crystal & case & method & remark & thermochemical threshold at 0 K [eV] \\
\hline
ionizing electron–TaF5(CO) collision producing TaF5 + CO⁺ + 2e in the gas phase & - & PBE0-D3(BJ)//ωB97X-D3(BJ) & not checked against measurements & 14.36 \\
gas-phase WF4⁺ production via e⁻ + WF4(NH2) → WF4⁺ + NH2 + 2e⁻ & - & r2SCAN-D4//ωB97X-D3(BJ) & not checked against measurements & 12.37 \\
the gas-phase ion-pair formation e⁻ + BMe2(StBu) → BMe(StBu)⁺ + CH3⁻ + e⁻ & - & r2SCAN-D4//ωB97X-D3(BJ) & not checked against measurements & 10.02 \\
gas-phase dissociative electron attachment e⁻ + MoO(NMe2)2 → Mo(NMe2)2 + O⁻ & - & B2GP-PLYP-D3(BJ)//ωB97X-D3(BJ) & not checked against measurements & 5.71 \\
gas-phase dissociative electron attachment e⁻ + MgEt(NH2) → MgEt + NH2⁻ & - & CCSD(T)//ωB97X-D3(BJ) & not checked against measurements & 2.91 \\
F⁺ fragment ion production via e⁻ + CrO2F2 → CrO2F + F⁺ + 2e⁻ in the gas phase & - & ωB97M-V//ωB97X-D3(BJ) & not checked against measurements; unsure, as CCSD(T) disagrees; the double hybrid and the other functionals disagree & 21.49 \\
gas-phase dissociative electron attachment e⁻ + TeH(OMe) → Te(OMe) + H⁻ & - & r2SCAN-D4//ωB97X-D3(BJ) & not checked against measurements & 1.87 \\
gas-phase dissociative ionization e⁻ + InH(OEt) → In(OEt)⁺ + H + 2 e⁻ & - & PBE0-D3(BJ)//ωB97X-D3(BJ) & not checked against measurements & 8.94 \\
dissociative ionization channel e⁻ + Zn(O2CH) → O2CH⁺ + Zn + 2e⁻ (gas phase, rearranged cation) & - & B2GP-PLYP-D3(BJ)//ωB97X-D3(BJ) & not checked against measurements & 9.66 \\
gas-phase dissociative ionization e⁻ + InH2(NHtBu) → InH2 + NHtBu⁺ (rearranged) + 2 e⁻ & - & CCSD(T)//ωB97X-D3(BJ) & not checked against measurements & 8.16 \\
the gas-phase dissociative ionization e⁻ + RuO(OH) → RuO + OH⁺ + 2 e⁻ & - & r2SCAN-D4//ωB97X-D3(BJ) & not checked against measurements; a ground state's spin is unsure & 16.54 \\
the gas-phase dissociative electron attachment e⁻ + ZrCl(OEt) → Zr(OEt)⁻ + Cl & - & CCSD(T)//ωB97X-D3(BJ) & not checked against measurements; a ground state's spin is unsure & 4.65 \\
O⁻ production by DEA to gas-phase RuOF4 with RuF4 as the neutral fragment & - & B2GP-PLYP-D3(BJ)//ωB97X-D3(BJ) & not checked against measurements & 2.57 \\
gas-phase dissociative ionization e⁻ + SeH(SiMe3) → SeH + SiMe3⁺ + 2 e⁻ & - & B2GP-PLYP-D3(BJ)//ωB97X-D3(BJ) & not checked against measurements & 9.67 \\
gas-phase dissociative ionization e⁻ + HNsBu2 → CH3CH2CH(CH3)NH + CH3CHCH2CH3⁺ + 2 e⁻ & parent molecule: di-sec-butylamine & ωB97M-V//ωB97X-D3(BJ) & - & 10.52 \\
the gas-phase dissociative electron attachment e⁻ + InCl(NH2) → InCl + NH2⁻ & - & PBE0-D3(BJ)//ωB97X-D3(BJ) & not checked against measurements & 0.39 \\
SiH3⁺ + Ga + 2e⁻ fragmentation channel of gas-phase Ga(SiH3) under electron ionization & - & r2SCAN-D4//ωB97X-D3(BJ) & not checked against measurements & 10.47 \\
F⁻ production by DEA to gas-phase C3F6 with CF3CFCF as the neutral fragment & parent molecule: hexafluoropropene & CCSD(T)//ωB97X-D3(BJ) & not checked against measurements & 2.05 \\
gas-phase dissociative electron attachment e⁻ + ZnMe(NMe2) → ZnMe⁻ + NMe2 & - & ωB97M-V//ωB97X-D3(BJ) & not checked against measurements & 2.14 \\
gas-phase dissociative ionization e⁻ + Zn(OSiMe3) → Zn⁺ + OSiMe3 + 2 e⁻ & - & CCSD(T)//ωB97X-D3(BJ) & not checked against measurements & 11.60 \\
the gas-phase dissociative ionization e⁻ + Ru(CO)3(py) → Ru(CO)3 + pyridine⁺ + 2 e⁻ & py: pyridine & ωB97M-V//ωB97X-D3(BJ) & not checked against measurements & 10.65 \\
Br⁺ fragment ion production via e⁻ + AlClBr2 → AlClBr + Br⁺ + 2e⁻ in the gas phase & - & CCSD(T)//ωB97X-D3(BJ) & not checked against measurements & 15.90 \\
dissociative attachment process e + SiH2(NH2)2 → H + SiH(NH2)2⁻ in the gas phase & - & PBE0-D3(BJ)//ωB97X-D3(BJ) & not checked against measurements & 3.07 \\
gas-phase dissociative electron attachment e⁻ + TeH(NMe2) → Te(NMe2) + H⁻ & - & r2SCAN-D4//ωB97X-D3(BJ) & not checked against measurements & 1.73 \\
ion-pair production in the gas phase (e + MoClBr3 → MoBr3⁺ + Cl⁻ + e) & - & ωB97M-V//ωB97X-D3(BJ) & not checked against measurements & 8.59 \\
ion-pair production in the gas phase (e + CF3I → CF2I⁺ + F⁻ + e) & - & PBE0-D3(BJ)//ωB97X-D3(BJ) & not checked against measurements & 9.91 \\
gas-phase dissociative ionization e⁻ + SiCpCl2 → SiCpCl⁺ + Cl + 2 e⁻ & - & ωB97M-V//ωB97X-D3(BJ) & not checked against measurements & 10.51 \\
gas-phase ion-pair formation e⁻ + MoMeF → MoF⁺ + CH3⁻ + e⁻ & - & r2SCAN-D4//ωB97X-D3(BJ) & not checked against measurements & 10.70 \\
dissociative electron capture by gaseous InCl3(AsH3) to form the InCl3⁻ anion and neutral AsH3 & - & B2GP-PLYP-D3(BJ)//ωB97X-D3(BJ) & not checked against measurements & -1.74 \\
gas-phase dissociative ionization e⁻ + IrCp(CO)(NMe3) → IrCp(NMe3)⁺ (rearranged) + CO + 2 e⁻ & - & PBE0-D3(BJ)//ωB97X-D3(BJ) & not checked against measurements & 8.23 \\
gas-phase dissociative ionization e⁻ + GaCl(OEt) → Ga(OEt) + Cl⁺ + 2 e⁻ & - & r2SCAN-D4//ωB97X-D3(BJ) & not checked against measurements & 15.41 \\
ion-pair production in the gas phase (e + FeBr2(CO) → FeBr(CO)⁺ + Br⁻ + e) & - & r2SCAN-D4//ωB97X-D3(BJ) & not checked against measurements & 8.00 \\